DFT results

IrPd [P-6m2] by LDA → volume 14.1 Å³ per atom
Zn₅Se₄Te [I-4m2], (100) biaxial strain, ε = +1% by PET-OMAD-S+D3(BJ) (machine-learned potential) → volume 23.0 Å³ per atom
Ti₂PtPdCu₂Al₂ [P-4m2] by r2SCAN → volume 14.3 Å³ per atom
Mg₅ZnO₆ [R32], (0001) biaxial strain, ε = -1% by PBEsol → volume 11.0 Å³ per atom
Cs₂TaOBr₄Cl [I4mm] by LDA → volume 29.0 Å³ per atom
Sr₃MgAg₂ [P4/mmm] by SG4 → volume 31.0 Å³ per atom
KMg₂GaO₄ [I-42m] by PBEsol → volume 13.0 Å³ per atom
AlGa₂PAs₂ [I-4m2], +3% uniaxial strain parallel to [100] by r2SCAN → volume 22.3 Å³ per atom
GaSeBr [P2₁/m] by r2SCAN+D3(BJ) → volume 28.3 Å³ per atom
Ta4Mn [P-1] by r2SCAN → volume 16.5 Å³ per atom
TiMoSi2 [Pmm2] by r2SCAN → volume 14.5 Å³ per atom
BaCdSn [P6₃/mmc] by PET-OMAD-S (machine-learned potential) → volume 32.5 Å³ per atom